Simulation summary

| crystal | symmetry | functional | result | lab value |
|---|---|---|---|---|
| Sc5SbSe5 | C2/m | r²SCAN | density 4.87 g cm⁻³; energy relative to the most stable decomposition products 38 meV per atom; cohesive energy (E_coh) 4.97 eV/atom; Fermi-level density of states 0.37 per eV per atom | - |
| Sb1 Sc4 Te3 | I4/mmm | r²SCAN+D4 | density 5.63 g cm⁻³; energy relative to the most stable decomposition products 51 meV per atom; Fermi-level density of states 0.57 per eV per atom | - |
| Bi5 Ca2 Rh3 | Cmc2_1 | r²SCAN+rVV10 | density 10.11 g cm⁻³; energy relative to the most stable decomposition products 48 meV per atom; cohesive energy (E_coh) 3.91 eV/atom; Fermi-level density of states 0.66 per eV per atom | - |
| Ag2CdSiTe3Se | Cm | r²SCAN+rVV10 | density 5.77 g cm⁻³; energy relative to the most stable decomposition products 41 meV per atom; cohesive energy (E_coh) 3.07 eV/atom | - |
| C5 Hf1 Zr4 | I4/mmm | r²SCAN | density 7.73 g cm⁻³; energy relative to the most stable decomposition products 3 meV per atom; cohesive energy (E_coh) 7.74 eV/atom; Fermi-level density of states 0.12 per eV per atom | - |
| Ag1 Pd1 Y1 | Cmcm | r²SCAN+rVV10 | density 8.34 g cm⁻³; energy relative to the most stable decomposition products 0 meV per atom; cohesive energy (E_coh) 4.62 eV/atom; Fermi-level density of states 0.49 per eV per atom | - |
| Hg4 S1 Te3 | P-43m | HSE06 | density 7.68 g cm⁻³; energy relative to the most stable decomposition products 26 meV per atom | - |
| γ-Y2Si2O7 | P2_1/c | r²SCAN | density 4.05 g cm⁻³; energy relative to the most stable decomposition products -22 meV per atom; cohesive energy (E_coh) 6.91 eV/atom | density = 4.04 g/cm³ (γ, theoretical density) |